Computed values

crystal & symmetry & theory & volume [A^3/atom] \\
\hline
ordered In$_{0.5}$GaAl$_{0.5}$O$_3$ & C2/m & DFT (r2SCAN) & 11.0 \\